Calculated properties

Q: What does r2SCAN+rVV10 give for a shorted Zn0.67Mg0.33O thin-film capacitor (wurtzite structure, (0001) orientation) with WN(0001) electrodes terminated by tungsten (8 cation planes thick, ordered alloy with zigzag chains of the rarer cation, NiAs-type WN strained to fit the film, single domain) (remark: not checked against measurements; an interface reacted; carriers spilled into the film in r2SCAN+rVV10, so barriers and fields reflect a pinned band edge, not the interface)?
A: The out-of-plane polarization ratio P_mid-film/P_bulk is 100 %.

Q: What does binary-encounter-Bethe (BEB) theory on G0W0 levels//ωB97X-D3(BJ) give for gaseous MoO2Cl2(OMe2) (name: dichloro(dimethyl ether)dioxomolybdenum) (remark: not checked against measurements)?
A: The maximum total EI cross section is 21.5 Å² and the electron ionization (EI) cross-section peak energy is 81 eV.

Task: estimate the DFT (LDA) result for Pb-substituted Ruddlesden-Popper Sr5Ti4O13 (2 Pb on Sr sites per 2 f.u.) (lowest arrangement found, stress-free, space group P-1, the ideal Ruddlesden-Popper cell's axes a ≤ b, single domain at 0 K and fixed strain) (remark: the same calculation in r2SCAN+rVV10 missed its lab check; functionals disagree over twofold along one direction).
Answer: smallest principal static dielectric constant εs,min 88.9, middle eigenvalue of the static dielectric tensor 155 and largest eigenvalue of the static dielectric tensor 245

Task: estimate the HSE06 on r2SCAN geometries result for an In atom (bonded to 5 O; to 6 O without the defect; 2.24 Å from the defect) at an O vacancy (charge +2; the missing O was bonded to 2 In and 1 Ga; nearest metals In at 2.2 Å, In at 2.2 Å, Ga at 2.9 Å, In at 3.1 Å and Ga at 3.2 Å) in amorphous In-Ga oxide (In:Ga = 2:1) (remark: such values missed their lab check, which had only other elements; a learned potential made the glass).
Answer: quadrupole coupling constant C_Q of ¹¹⁵In -205 MHz

Q: What does TASK give for a regular Hf atom (as a self-trapping site) near the interface of HfO2/SiO2 on Si(001) (0.7 Å into the amorphous SiO2 from interface 2, the first interface of SiO2 with HfO2, at a site bonded to 5 O) (remark: one site in one model; shallow levels aren't counted)?
A: The stable defect charge state q from VBM to CBM of Si is 0.00 e.

Q: What does DD-PBE0 on HSE06 geometries give for Tc(Al) in aluminium nitride (charge -1, spin 5/2, about C3v symmetry, nucleus: Al with 4 N at 1.84 to 1.91 Å, 3.12 Å from the atom with the most spin, mean of 6 alike) (remark: the isotropic part lacks core polarization)?
A: The ²⁷Al isotropic hyperfine coupling constant is 3.40 MHz and the axial part b of the aluminum-27 hyperfine interaction (A∥ = A_iso + 2b) is 0.47 MHz.

Task: estimate the r2SCAN on HSE06 geometries result for Al on Y's site next to Al on Y's site in cubic Y2O3 [Ia-3] (charge +1, spin 1/2, on the Y site with 6 O at a mean 2.28 Å and the Y site with 6 O at a mean 2.28 Å, about C1 symmetry, nucleus: Y with 6 O at 2.24 to 2.34 Å, 3.83 Å from the atom with the most spin) (remark: a lower, rearranged state exists; the isotropic part lacks core polarization).
Answer: A_iso(⁸⁹Y) 1.28 MHz and A_dip(⁸⁹Y) (A∥ = A_iso + 2A_dip) 0.03 MHz

Q: What does harmonic transition-state theory on r2SCAN+rVV10//rev-vdW-DF2 give for the reaction H2O2* → 2 OH* on Mo(110) precovered with 2.9 (CH3)3CN per nm² (1.75 nm² cell) (remark: the same calculation in rev-vdW-DF2 missed its lab check on clean surfaces' barriers; no saddle, as the path falls straight to the products; may be too fast, as any rise to the separated fragments isn't counted; a reactant or product has no intact minimum)?
A: The base-10 logarithm of the per-site reverse rate constant in s⁻¹ at 300 °C and unit coverages is -36.9.

Task: estimate the rev-vdW-DF2 result for the band of the Si-O stretch of OH bonded to Si (one mode per cell) at the reacting site after the step O-H* + Ir(EtCp)(cod) → O-Ir(cod)* + EtCpH (cod = 1,5-cyclooctadiene) on α-cristobalite SiO2(101) surface with 4.9 single silanol groups per nm² (1.6 nm² cell) (remark: not checked against measurements; the product may have lower forms).
Answer: infrared intensity I⊥ (per cell, field perpendicular to the surface plane) 38 km/mol

Task: estimate the optB88-vdW//rev-vdW-DF2 result for the reaction Si3H8* → SiH3SiH2* + SiH3* on Si-terminated NiSi2(111) precovered with 1.7 PF3 per nm² (1.15 nm² cell) (remark: the same calculation in rev-vdW-DF2 missed its lab check on clean surfaces' barriers; only an estimate, as no saddle converged).
Answer: Ea from the adsorbed reactant 0.94 eV and transition-state destabilization relative to the clean surface, both energies referenced to the gas (positive = less stable) -0.13 eV

Q: What does ωB97M-V/SMD//B3LYP-D4 give for the first transition state in the aqueous cleavage of the Si-N bond of Si(NH2)3-NH2 (a cluster model of silicon nitride) by OH⁻ (no further explicit waters, etchant at 1 mol/L, associative path; at this point: Si-O forms)?
A: The bond order (Wiberg) of the Si–N linkage to the departing fragment is 0.76, the intrinsic atomic orbital (IAO) charge on the Si center is 1.71 e, the IAO-derived partial atomic charge on the N being displaced is -1.06 e and the Wiberg bond order (WBO) of the forming silicon–oxygen bond is 0.18.

Q: What does r2SCAN+rVV10 on rescaled rev-vdW-DF2 geometries give for atomic oxygen incorporated interstitially just below the Si-terminated (021) facet of ZrSi2 (axes c < a < b, 1.6 O atoms/nm², most stable site up to 2.58 Å deep) (remark: the same calculation in rev-vdW-DF2 missed its lab check on pure metals)?
A: The energy of absorption of oxygen with respect to gaseous H2O minus H2 (negative when exothermic) is 0.27 eV and the energy relative to the adsorbed state O* is 1.78 eV.

Task: estimate the RPBE + harmonic transition-state theory on rescaled rev-vdW-DF2 geometries and vibrations result for inward diffusion of O at the Al-terminated γ-TiAl(110) surface (indices of the four-atom cell, the most weakly bound atom of an adsorbed layer of 10.2 O atoms/nm² (7 per cell), with the others left on the surface, from its most stable site on the surface to that up to 2.15 Å deep) (remark: not checked against measurements; the saddle leads to a state with another adatom moved).
Answer: common logarithm of the first-order rate constant (s⁻¹) at 200 °C 3.9, common logarithm of the first-order rate constant (s⁻¹) at 300 °C 5.5 and common logarithm of the first-order rate constant (s⁻¹) at 400 °C 6.6

Q: What does HSE06 on r2SCAN geometries give for an O atom (bonded to 2 Ga and 1 Zn at 1.83 to 1.97 Å) (the lower in coupling of 2 such) in amorphous gallium zinc oxide with an atomic Ga:Zn ratio of 5:1 (defect-free, quenched sample 7) (remark: such values missed their lab check; a learned potential made the glass)?
A: The ¹⁷O NMR quadrupolar coupling parameter C_Q is 5.56 MHz.

Task: estimate the r2SCAN+rVV10 result for zinc-blende ZnS(110) with one H2S per top-layer Zn, one in three split into SH and H, with adsorbed HBr (coverage 0.82 per nm², intact) (remark: at best metastable, as a reacted form is lower in r2SCAN+rVV10).
Answer: Q_Bader(adsorbate), net -0.11 e and E_vac(after adsorption) − E_vac(before adsorption) 0.24 eV

Task: estimate the r2SCAN+rVV10//rev-vdW-DF2 result for SiCl4 adsorbed on a silicon-terminated Mo3Si(110) slab precovered with 8.9 oxygen atoms per nm² (1.35 nm² cell) (remark: the same calculation in rev-vdW-DF2 missed its lab check on clean surfaces; the layer has a lower arrangement that the search missed).
Answer: adsorption energy (negative values indicate binding) -0.52 eV and E_ads − E_ads(clean surface), positive if weaker -0.04 eV